Relaxed structures from a DFT study of these cases:
- trimethylgallium adsorbed on a full inhibitor layer of aniline (bound by aniline → C6H6N* + ½ H2; 4.5 per nm²) on bare TiN(100)
- the reaction GaMe3 → C3H8Ga* + H* (by C-H scission, on the surface's metal atoms; GaMe3 = trimethylgallium) at a full inhibitor layer of aniline (bound by aniline → C6H6N* + ½ H2; 4.5 per nm²) on bare TiN(100)
- the reaction GaMe3 → GaMe2* + Me* (GaMe3 = trimethylgallium) at a full inhibitor layer of aniline (bound by aniline → C6H6N* + ½ H2; 4.5 per nm²) on bare TiN(100)
- the reaction [C6H6N]* + GaMe3 → Me* + [C6H6N]GaMe2 (GaMe3 = trimethylgallium) at a full inhibitor layer of aniline (bound by aniline → C6H6N* + ½ H2; 4.5 per nm²) on bare TiN(100)
- trimethylgallium adsorbed on a full inhibitor layer of aniline (bound by aniline → C6H6N* + ½ H2; 4.5 per nm²), less one molecule per cell, on bare TiN(100)
- the reaction GaMe3 → GaMe2* + Me* (GaMe3 = trimethylgallium) at a full inhibitor layer of aniline (bound by aniline → C6H6N* + ½ H2; 4.5 per nm²), less one molecule per cell, on bare TiN(100)
- the reaction [C6H6N]* + GaMe3 → Me* + [C6H6N]GaMe2 (GaMe3 = trimethylgallium) at a full inhibitor layer of aniline (bound by aniline → C6H6N* + ½ H2; 4.5 per nm²), less one molecule per cell, on bare TiN(100)

They can include metastable forms and reference structures, such as a clean host or a free molecule. Learned potentials proposed many of the starting structures, and made any amorphous part.

A slab (C51GaH57N88Ti80), relaxed in r2SCAN+rVV10 with the first 80 atoms held:
277
Lattice="13.3585 0 0 0 13.3585 0 0 0 30" pbc="T T F"
N 0 0 6
N 6.679 0 6
Ti 4.676 0.668 6
Ti 11.355 0.668 6
N 2.672 1.336 6
N 9.351 1.336 6
Ti 0.668 2.004 6
Ti 7.347 2.004 6
N 5.343 2.672 6
N 12.023 2.672 6
Ti 3.34 3.34 6
Ti 10.019 3.34 6
N 1.336 4.008 6
N 8.015 4.008 6
Ti 6.011 4.676 6
Ti 12.691 4.676 6
N 4.008 5.343 6
N 10.687 5.343 6
Ti 2.004 6.011 6
Ti 8.683 6.011 6
N 0 6.679 6
N 6.679 6.679 6
Ti 4.676 7.347 6
Ti 11.355 7.347 6
N 2.672 8.015 6
N 9.351 8.015 6
Ti 0.668 8.683 6
Ti 7.347 8.683 6
N 5.343 9.351 6
N 12.023 9.351 6
Ti 3.34 10.019 6
Ti 10.019 10.019 6
N 1.336 10.687 6
N 8.015 10.687 6
Ti 6.011 11.355 6
Ti 12.691 11.355 6
N 4.008 12.023 6
N 10.687 12.023 6
Ti 2.004 12.691 6
Ti 8.683 12.691 6
Ti 0 0 8.112
Ti 6.679 0 8.112
N 4.676 0.668 8.112
N 11.355 0.668 8.112
Ti 2.672 1.336 8.112
Ti 9.351 1.336 8.112
N 0.668 2.004 8.112
N 7.347 2.004 8.112
Ti 5.343 2.672 8.112
Ti 12.023 2.672 8.112
N 3.34 3.34 8.112
N 10.019 3.34 8.112
Ti 1.336 4.008 8.112
Ti 8.015 4.008 8.112
N 6.011 4.676 8.112
N 12.691 4.676 8.112
Ti 4.008 5.343 8.112
Ti 10.687 5.343 8.112
N 2.004 6.011 8.112
N 8.683 6.011 8.112
Ti 0 6.679 8.112
Ti 6.679 6.679 8.112
N 4.676 7.347 8.112
N 11.355 7.347 8.112
Ti 2.672 8.015 8.112
Ti 9.351 8.015 8.112
N 0.668 8.683 8.112
N 7.347 8.683 8.112
Ti 5.343 9.351 8.112
Ti 12.023 9.351 8.112
N 3.34 10.019 8.112
N 10.019 10.019 8.112
Ti 1.336 10.687 8.112
Ti 8.015 10.687 8.112
N 6.011 11.355 8.112
N 12.691 11.355 8.112
Ti 4.008 12.023 8.112
Ti 10.687 12.023 8.112
N 2.004 12.691 8.112
N 8.683 12.691 8.112
Ti 4.705 0.684 10.214
Ti 11.374 0.661 10.224
N 2.675 1.33 10.234
Ti 0.664 2.008 10.238
N 5.338 2.679 10.236
N 12.016 2.681 10.246
Ti 3.339 3.346 10.222
Ti 9.989 3.34 10.245
Ti 12.731 4.687 10.233
N 4.007 5.343 10.249
N 10.686 5.34 10.246
Ti 1.958 5.997 10.227
Ti 8.641 6.006 10.233
Ti 4.708 7.325 10.226
Ti 11.392 7.332 10.213
N 2.68 8.002 10.232
N 9.364 8.008 10.23
Ti 0.672 8.682 10.234
Ti 7.354 8.682 10.211
N 5.339 9.352 10.23
N 12.021 9.36 10.237
Ti 3.306 10.024 10.211
Ti 9.992 10.034 10.213
N 8.022 10.688 10.244
Ti 6.056 11.357 10.216
Ti 12.737 11.372 10.231
N 4.005 12.026 10.243
N 10.687 12.026 10.247
Ti 1.958 12.683 10.216
Ti 8.647 12.704 10.225
N 6.672 0.001 10.256
N 13.354 0.009 10.263
N 9.347 1.337 10.253
Ti 7.32 2.009 10.254
N 1.341 3.999 10.262
N 8.015 4.003 10.279
Ti 6.041 4.658 10.251
N 0.002 6.683 10.267
N 6.678 6.675 10.271
N 1.337 10.681 10.254
Ti 2.674 1.337 12.217
Ti 12.02 2.673 12.237
Ti 4.013 5.346 12.237
Ti 10.69 5.346 12.226
Ti 2.672 8.022 12.216
Ti 9.354 8.009 12.211
Ti 5.354 9.343 12.209
Ti 12.033 9.352 12.217
Ti 3.985 12.006 12.216
Ti 10.679 12.032 12.229
N 4.636 0.655 12.293
N 11.321 0.673 12.321
Ti 9.352 1.348 12.279
N 0.665 2.008 12.338
N 7.315 2 12.314
N 3.348 3.329 12.294
N 2.017 6.009 12.332
N 4.656 7.345 12.342
N 11.334 7.352 12.317
N 0.675 8.692 12.322
N 7.366 8.695 12.27
N 3.365 10.001 12.313
N 10.048 10.012 12.32
N 6.001 11.331 12.318
N 2.013 12.696 12.322
N 8.691 12.692 12.314
N 10.034 3.344 12.353
Ti 8.034 4.046 12.436
N 6.011 4.695 12.403
N 12.688 4.685 12.39
N 8.705 6.018 12.36
N 12.684 11.36 12.362
Ti 5.34 2.672 12.479
Ti 1.367 3.996 12.544
Ti 6.673 6.699 12.5
Ti 1.38 10.684 12.522
Ti 8.074 10.662 12.494
Ti 6.616 13.277 12.487
Ti 13.322 13.343 12.537
Ti 13.335 6.657 12.554
H 8.119 1.579 14.126
H 2.244 1.378 14.372
H 2.753 8.297 14.405
H 9.827 8.531 14.449
N 13.242 0.201 14.514
N 1.578 3.999 14.518
N 13.316 7.001 14.509
N 6.788 7.245 14.474
H 7.241 8.151 14.544
N 1.58 10.745 14.484
N 8.198 10.684 14.454
N 6.429 13.192 14.452
C 5.257 2.642 14.596
H 0.32 7.951 14.565
H 5.103 10.804 14.593
H 0.275 1.113 14.732
H 7.656 11.495 14.747
H 6.735 0.747 14.772
N 8.461 4.065 14.766
H 9.04 4.906 14.831
H 12.008 11.202 14.78
H 1.254 11.65 14.816
C 8.89 1.667 14.881
H 1.358 4.926 14.878
H 4.935 1.668 14.954
H 6.257 2.85 14.983
H 4.557 3.371 15.005
H 5.549 4.989 15.013
H 9.054 12.918 15.232
C 2.367 1.84 15.348
C 9.206 2.965 15.284
H 12.521 4.552 15.328
C 2.528 8.688 15.394
C 9.535 8.904 15.429
C 1.999 3.184 15.541
C 1.965 9.969 15.545
C 8.752 10.067 15.542
C 5.277 11.309 15.538
C 9.35 0.547 15.566
C 5.922 12.556 15.564
C 6.298 6.891 15.679
C 12.25 11.692 15.719
C 12.889 12.943 15.693
C 13.001 6.604 15.789
C 5.699 5.62 15.88
C 12.621 5.292 16.115
H 3.137 0.018 16.167
C 10.122 3.1 16.331
H 3.265 6.91 16.316
C 2.848 1.044 16.374
H 10.584 7.342 16.416
C 2.842 7.893 16.482
C 9.98 8.228 16.549
H 10.422 4.086 16.645
H 13.342 8.563 16.61
C 10.146 0.703 16.684
Ga 7.518 4.421 16.653
H 6.84 8.724 16.681
H 4.449 9.716 16.678
C 4.904 10.692 16.721
C 13.096 7.534 16.845
C 6.363 7.759 16.795
C 8.516 10.554 16.845
C 6.122 13.151 16.823
C 13.188 0.186 16.935
H 6.634 0.739 16.851
H 0.29 1.167 16.943
C 2.1 3.67 16.864
H 11.474 10.104 16.905
C 1.797 10.429 16.868
C 11.958 11.068 16.919
C 10.552 1.985 17.036
H 1.41 11.429 17.023
H 7.934 11.46 16.966
H 1.822 4.7 17.062
C 5.08 5.309 17.111
H 4.573 4.359 17.207
H 9.588 5.894 17.3
H 10.463 13.202 17.256
H 5.909 2.467 17.372
C 12.467 4.922 17.447
C 2.954 1.551 17.662
C 6.845 2.908 17.703
H 12.266 3.887 17.683
H 7.615 2.14 17.805
C 8.699 5.506 17.785
C 2.624 8.353 17.775
C 9.691 8.692 17.828
H 11.203 2.115 17.893
C 2.559 2.867 17.895
C 5.813 7.405 18.004
C 2.108 9.632 17.954
C 8.97 9.873 17.961
C 5.112 11.295 17.957
C 5.718 12.545 17.996
C 12.281 11.661 18.136
C 12.898 12.909 18.131
C 5.164 6.174 18.183
H 8.167 6.341 18.233
C 12.893 7.163 18.159
H 3.329 0.929 18.464
C 12.598 5.841 18.479
H 9.02 4.827 18.581
H 2.849 7.719 18.623
H 6.689 3.35 18.693
H 10.039 8.144 18.694
H 5.879 8.105 18.83
H 2.623 3.283 18.895
H 12.982 7.914 18.936
H 8.75 10.272 18.946
H 4.797 10.794 18.864
H 5.897 13.049 18.941
H 1.945 10.021 18.953
H 13.153 0.042 19.064
H 4.726 5.91 19.137
H 12.048 11.158 19.067
H 12.469 5.532 19.509

A slab (C43H45N87Ti80), relaxed in r2SCAN+rVV10 with the first 80 atoms held:
255
Lattice="13.3585 0 0 0 13.3585 0 0 0 30" pbc="T T F"
N 0 0 6
N 6.679 0 6
Ti 4.676 0.668 6
Ti 11.355 0.668 6
N 2.672 1.336 6
N 9.351 1.336 6
Ti 0.668 2.004 6
Ti 7.347 2.004 6
N 5.343 2.672 6
N 12.023 2.672 6
Ti 3.34 3.34 6
Ti 10.019 3.34 6
N 1.336 4.008 6
N 8.015 4.008 6
Ti 6.011 4.676 6
Ti 12.691 4.676 6
N 4.008 5.343 6
N 10.687 5.343 6
Ti 2.004 6.011 6
Ti 8.683 6.011 6
N 0 6.679 6
N 6.679 6.679 6
Ti 4.676 7.347 6
Ti 11.355 7.347 6
N 2.672 8.015 6
N 9.351 8.015 6
Ti 0.668 8.683 6
Ti 7.347 8.683 6
N 5.343 9.351 6
N 12.023 9.351 6
Ti 3.34 10.019 6
Ti 10.019 10.019 6
N 1.336 10.687 6
N 8.015 10.687 6
Ti 6.011 11.355 6
Ti 12.691 11.355 6
N 4.008 12.023 6
N 10.687 12.023 6
Ti 2.004 12.691 6
Ti 8.683 12.691 6
Ti 0 0 8.112
Ti 6.679 0 8.112
N 4.676 0.668 8.112
N 11.355 0.668 8.112
Ti 2.672 1.336 8.112
Ti 9.351 1.336 8.112
N 0.668 2.004 8.112
N 7.347 2.004 8.112
Ti 5.343 2.672 8.112
Ti 12.023 2.672 8.112
N 3.34 3.34 8.112
N 10.019 3.34 8.112
Ti 1.336 4.008 8.112
Ti 8.015 4.008 8.112
N 6.011 4.676 8.112
N 12.691 4.676 8.112
Ti 4.008 5.343 8.112
Ti 10.687 5.343 8.112
N 2.004 6.011 8.112
N 8.683 6.011 8.112
Ti 0 6.679 8.112
Ti 6.679 6.679 8.112
N 4.676 7.347 8.112
N 11.355 7.347 8.112
Ti 2.672 8.015 8.112
Ti 9.351 8.015 8.112
N 0.668 8.683 8.112
N 7.347 8.683 8.112
Ti 5.343 9.351 8.112
Ti 12.023 9.351 8.112
N 3.34 10.019 8.112
N 10.019 10.019 8.112
Ti 1.336 10.687 8.112
Ti 8.015 10.687 8.112
N 6.011 11.355 8.112
N 12.691 11.355 8.112
Ti 4.008 12.023 8.112
Ti 10.687 12.023 8.112
N 2.004 12.691 8.112
N 8.683 12.691 8.112
Ti 11.379 0.644 10.211
Ti 4.699 0.681 10.23
N 9.35 1.334 10.248
Ti 0.676 2.012 10.224
Ti 7.308 1.984 10.223
N 5.339 2.674 10.239
N 12.025 2.677 10.232
Ti 3.351 3.342 10.233
Ti 10.021 3.351 10.236
N 8.015 4.002 10.242
Ti 6.01 4.663 10.229
Ti 12.724 4.697 10.22
N 4.002 5.344 10.249
N 10.681 5.346 10.244
Ti 1.97 5.999 10.228
Ti 8.644 6.036 10.225
Ti 4.712 7.325 10.227
Ti 11.375 7.328 10.227
N 2.681 8.008 10.242
N 9.358 8.015 10.243
Ti 0.671 8.685 10.232
Ti 7.352 8.682 10.226
N 5.338 9.359 10.241
N 12.016 9.355 10.241
Ti 3.309 10.033 10.228
Ti 9.99 10.028 10.23
Ti 6.05 11.374 10.226
Ti 12.732 11.36 10.225
Ti 1.97 12.68 10.224
Ti 8.651 12.683 10.223
N 0.001 0.007 10.25
N 6.676 0 10.261
N 2.677 1.329 10.25
N 1.346 4.002 10.253
N 0.002 6.688 10.259
N 6.678 6.677 10.253
N 1.339 10.68 10.255
N 8.017 10.682 10.253
N 4.008 12.03 10.252
N 10.687 12.019 10.254
Ti 9.363 1.349 12.229
Ti 12.021 2.666 12.214
Ti 8.018 4.018 12.233
Ti 10.677 5.343 12.244
Ti 2.666 8.028 12.222
Ti 5.357 9.344 12.222
Ti 12.031 9.344 12.222
Ti 3.994 12.018 12.24
N 4.658 0.662 12.345
N 11.332 0.676 12.292
Ti 2.662 1.346 12.258
N 0.671 2.001 12.3
N 7.366 2.005 12.335
N 3.351 3.341 12.324
N 6.01 4.673 12.305
N 12.688 4.681 12.303
Ti 4.015 5.34 12.264
N 2.017 6.021 12.341
N 4.673 7.361 12.331
N 11.333 7.35 12.335
Ti 9.334 8.01 12.259
N 0.671 8.681 12.346
N 7.342 8.671 12.308
N 10.039 10.018 12.336
N 5.997 11.356 12.325
N 12.681 11.353 12.313
Ti 10.684 12.027 12.267
N 2.009 12.698 12.335
N 8.706 12.693 12.33
N 10.022 3.338 12.394
N 8.686 6.009 12.361
N 3.353 10.014 12.364
Ti 5.359 2.667 12.512
Ti 1.346 4.007 12.501
Ti 13.337 6.673 12.504
Ti 8.039 10.674 12.504
Ti 6.67 13.331 12.51
Ti 13.349 13.351 12.452
Ti 6.664 6.678 12.558
Ti 1.353 10.678 12.551
H 11.558 4.685 14.269
N 13.125 0.141 14.434
H 3.099 2.004 14.383
H 3.973 6.571 14.387
H 9.849 8.703 14.38
N 7.92 10.539 14.446
N 6.715 0.015 14.499
N 1.233 3.895 14.454
N 6.638 6.536 14.518
N 13.254 6.751 14.515
N 1.246 10.813 14.497
C 5.472 2.809 14.613
H 4.971 11.333 14.637
H 0.808 11.728 14.675
H 7.359 0.752 14.775
H 0.237 0.979 14.768
H 0.692 4.67 14.826
H 7.412 11.333 14.827
H 6.492 3.064 14.926
H 7.561 6.655 14.93
H 0.515 7.457 14.91
H 2.73 8.606 14.871
H 11.957 11.174 14.901
H 4.803 3.578 14.992
H 5.199 1.864 15.077
C 11.936 13.315 15.108
C 2.382 1.9 15.197
C 4.373 6.001 15.222
C 9.145 8.598 15.209
C 11.588 5.133 15.257
C 11.391 12.027 15.262
C 1.451 2.934 15.404
C 5.764 6.003 15.436
C 8.155 9.583 15.391
C 12.504 6.18 15.509
H 11.653 2.038 15.574
C 5.099 11.891 15.562
C 6.002 12.972 15.599
C 11.235 1.04 15.675
C 1.46 10.157 15.676
C 2.246 8.992 15.767
H 3.29 0.119 15.943
H 2.441 5.449 15.939
H 10.137 3.768 16.022
H 10.187 6.936 16.036
C 2.559 0.892 16.131
C 3.505 5.407 16.13
C 10.264 11.832 16.053
C 9.406 7.659 16.197
C 10.837 4.557 16.273
H 9.934 10.823 16.252
C 10.077 0.833 16.41
C 0.75 2.939 16.628
C 6.232 5.402 16.622
C 7.463 9.588 16.62
C 9.591 12.902 16.621
H 3.801 10.602 16.664
C 4.456 11.459 16.716
C 6.173 0.266 16.842
H 0.048 3.742 16.828
H 7.3 5.392 16.809
H 6.717 10.353 16.794
H 0.322 11.575 16.829
H 6.832 1.127 16.886
H 9.568 1.683 16.856
C 12.637 6.59 16.856
C 0.926 10.675 16.879
H 3.179 7.554 17.046
C 2.524 8.414 16.999
H 13.329 7.393 17.091
H 8.711 12.733 17.23
C 1.82 0.882 17.307
C 3.986 4.784 17.272
C 8.698 7.667 17.391
C 5.36 4.798 17.51
C 0.929 1.924 17.553
C 10.988 4.973 17.589
C 7.729 8.645 17.594
C 11.903 5.992 17.864
C 4.657 12.099 17.931
H 1.962 0.086 18.027
H 3.306 4.294 17.957
C 5.514 13.197 17.979
C 1.187 10.075 18.096
H 8.917 6.932 18.156
C 1.996 8.943 18.172
H 5.757 4.309 18.394
H 10.411 4.517 18.384
H 0.358 1.947 18.475
H 7.173 8.677 18.525
H 4.148 11.749 18.82
H 5.668 0.371 18.912
H 12.037 6.336 18.884
H 0.763 10.502 18.999
H 2.22 8.483 19.126

A slab (C45GaH51N87Ti80), relaxed in r2SCAN+rVV10 with the first 80 atoms held:
264
Lattice="13.3585 0 0 0 13.3585 0 0 0 27.5" pbc="T T F"
N 0 0 6
N 6.679 0 6
Ti 4.676 0.668 6
Ti 11.355 0.668 6
N 2.672 1.336 6
N 9.351 1.336 6
Ti 0.668 2.004 6
Ti 7.347 2.004 6
N 5.343 2.672 6
N 12.023 2.672 6
Ti 3.34 3.34 6
Ti 10.019 3.34 6
N 1.336 4.008 6
N 8.015 4.008 6
Ti 6.011 4.676 6
Ti 12.691 4.676 6
N 4.008 5.343 6
N 10.687 5.343 6
Ti 2.004 6.011 6
Ti 8.683 6.011 6
N 0 6.679 6
N 6.679 6.679 6
Ti 4.676 7.347 6
Ti 11.355 7.347 6
N 2.672 8.015 6
N 9.351 8.015 6
Ti 0.668 8.683 6
Ti 7.347 8.683 6
N 5.343 9.351 6
N 12.023 9.351 6
Ti 3.34 10.019 6
Ti 10.019 10.019 6
N 1.336 10.687 6
N 8.015 10.687 6
Ti 6.011 11.355 6
Ti 12.691 11.355 6
N 4.008 12.023 6
N 10.687 12.023 6
Ti 2.004 12.691 6
Ti 8.683 12.691 6
Ti 0 0 8.112
Ti 6.679 0 8.112
N 4.676 0.668 8.112
N 11.355 0.668 8.112
Ti 2.672 1.336 8.112
Ti 9.351 1.336 8.112
N 0.668 2.004 8.112
N 7.347 2.004 8.112
Ti 5.343 2.672 8.112
Ti 12.023 2.672 8.112
N 3.34 3.34 8.112
N 10.019 3.34 8.112
Ti 1.336 4.008 8.112
Ti 8.015 4.008 8.112
N 6.011 4.676 8.112
N 12.691 4.676 8.112
Ti 4.008 5.343 8.112
Ti 10.687 5.343 8.112
N 2.004 6.011 8.112
N 8.683 6.011 8.112
Ti 0 6.679 8.112
Ti 6.679 6.679 8.112
N 4.676 7.347 8.112
N 11.355 7.347 8.112
Ti 2.672 8.015 8.112
Ti 9.351 8.015 8.112
N 0.668 8.683 8.112
N 7.347 8.683 8.112
Ti 5.343 9.351 8.112
Ti 12.023 9.351 8.112
N 3.34 10.019 8.112
N 10.019 10.019 8.112
Ti 1.336 10.687 8.112
Ti 8.015 10.687 8.112
N 6.011 11.355 8.112
N 12.691 11.355 8.112
Ti 4.008 12.023 8.112
Ti 10.687 12.023 8.112
N 2.004 12.691 8.112
N 8.683 12.691 8.112
N 13.356 0.005 10.24
Ti 4.693 0.655 10.224
Ti 11.353 0.664 10.228
N 2.676 1.33 10.237
N 9.351 1.331 10.236
Ti 0.682 2.034 10.219
Ti 7.354 2 10.233
N 5.339 2.678 10.24
N 12.016 2.68 10.241
Ti 3.314 3.348 10.225
Ti 9.99 3.357 10.223
Ti 6.056 4.689 10.23
Ti 12.725 4.691 10.229
N 4.007 5.343 10.247
Ti 1.958 6 10.223
Ti 8.64 6.002 10.225
Ti 4.703 7.329 10.219
Ti 11.387 7.345 10.236
N 2.675 8.006 10.238
N 9.359 8.006 10.241
Ti 0.659 8.684 10.247
Ti 7.351 8.683 10.232
N 5.34 9.357 10.239
Ti 3.316 10.03 10.216
Ti 10.001 10.03 10.222
Ti 12.722 11.326 10.226
Ti 6.05 11.369 10.231
N 4.013 12.022 10.244
N 10.687 12.023 10.239
Ti 1.987 12.682 10.224
Ti 8.641 12.678 10.219
N 6.676 0.007 10.258
N 1.338 4.009 10.255
N 8.016 4.001 10.258
N 10.686 5.349 10.252
N 6.679 6.686 10.26
N 13.357 6.687 10.266
N 12.015 9.35 10.251
N 1.34 10.681 10.257
N 8.017 10.68 10.255
Ti 9.354 1.337 12.227
Ti 5.349 2.66 12.219
Ti 12.031 2.662 12.225
Ti 3.999 5.347 12.239
Ti 10.676 5.345 12.243
Ti 2.665 8.021 12.22
Ti 9.347 8.017 12.223
Ti 5.352 9.345 12.22
Ti 3.999 12.03 12.238
Ti 10.687 12.032 12.221
Ti 13.338 13.353 12.236
N 4.647 0.67 12.327
Ti 2.649 1.339 12.252
N 0.658 1.994 12.332
N 7.348 2 12.331
N 3.364 3.338 12.33
N 10.035 3.334 12.347
N 6.003 4.676 12.332
N 12.682 4.675 12.335
N 2.017 6.013 12.339
N 8.69 6.016 12.338
N 4.646 7.348 12.323
N 11.329 7.344 12.345
N 7.351 8.687 12.338
Ti 12.038 9.362 12.298
N 3.37 10.005 12.318
N 10.025 10.015 12.303
N 6.008 11.356 12.342
N 12.684 11.369 12.336
N 2.002 12.708 12.335
N 8.697 12.695 12.326
N 11.349 0.671 12.368
N 0.681 8.69 12.359
Ti 1.364 3.992 12.516
Ti 8.04 3.995 12.533
Ti 6.646 6.67 12.513
Ti 13.333 6.657 12.535
Ti 1.388 10.701 12.479
Ti 8.051 10.681 12.533
Ti 6.655 13.344 12.518
H 3.114 1.842 14.331
H 11.028 10.038 14.42
N 6.576 0.159 14.492
H 9.453 1.738 14.549
N 1.371 3.886 14.487
N 8.018 4.021 14.505
H 4.929 4.664 14.509
N 13.29 6.746 14.514
N 6.521 6.83 14.495
H 9.198 8.264 14.492
H 2.749 8.452 14.495
H 12.832 9.776 14.471
N 8.166 10.751 14.508
N 1.605 10.887 14.469
H 11.671 4.598 14.569
H 5.348 11.14 14.647
H 7.055 1.013 14.77
H 7.594 4.902 14.795
H 0.536 7.505 14.823
H 7.105 7.599 14.819
H 7.842 11.672 14.805
H 1.388 11.831 14.772
H 0.911 4.695 14.901
H 13.191 13.004 14.911
H 11.438 13.18 14.903
C 11.888 9.738 15.026
C 2.396 1.781 15.152
C 1.555 2.889 15.403
H 11.71 8.751 15.437
C 9.03 2.041 15.506
C 11.751 5.134 15.511
C 4.968 5.207 15.451
C 8.961 8.661 15.477
C 2.393 8.81 15.458
C 12.298 12.966 15.549
C 8.298 3.243 15.595
C 12.587 6.266 15.593
C 5.785 6.352 15.553
C 8.439 9.963 15.596
C 1.827 10.098 15.554
C 5.315 11.722 15.561
C 5.93 12.989 15.588
H 3.235 13.302 15.872
C 2.555 0.761 16.084
H 12.384 0.424 16.267
H 9.661 6.879 16.431
H 3.064 7.045 16.45
Ga 12.071 11.171 16.371
H 9.88 0.359 16.52
H 3.734 3.779 16.458
C 9.318 1.279 16.63
H 10.556 3.71 16.56
C 11.141 4.614 16.645
C 4.329 4.677 16.565
C 9.249 7.872 16.578
C 2.623 8.026 16.574
C 0.931 2.941 16.67
H 4.353 10.173 16.679
C 4.775 11.17 16.715
C 5.914 0.338 16.807
H 6.354 1.329 16.843
C 5.879 6.966 16.823
C 7.885 3.64 16.889
H 0.311 3.798 16.91
C 12.72 6.876 16.861
H 6.48 7.863 16.927
C 8.215 10.43 16.912
C 1.494 10.543 16.856
H 7.33 4.566 16.996
H 13.338 7.76 16.951
H 7.801 11.425 17.049
H 1.157 11.571 16.977
C 1.897 0.818 17.307
C 1.103 1.927 17.594
C 4.469 5.272 17.814
C 2.29 8.488 17.846
C 8.91 1.694 17.892
C 11.305 5.214 17.888
C 5.246 6.424 17.927
C 9.014 8.352 17.861
C 4.792 11.87 17.916
C 5.357 13.143 17.946
H 2.05 0.038 18.043
C 8.196 2.887 18.005
C 12.095 6.357 17.98
C 8.492 9.636 18.012
C 1.725 9.752 17.973
C 11.731 11.018 18.29
H 10.757 11.457 18.519
H 0.608 2.005 18.557
H 11.721 9.979 18.621
H 3.978 4.845 18.679
H 9.235 7.735 18.723
H 2.468 7.866 18.714
H 9.139 1.098 18.766
H 10.824 4.793 18.762
H 4.371 11.428 18.811
H 12.488 11.571 18.85
H 5.365 0.357 18.868
H 5.356 6.916 18.888
H 12.23 6.853 18.935
H 7.868 3.233 18.98
H 8.3 10.029 19.004
H 1.463 10.136 18.953
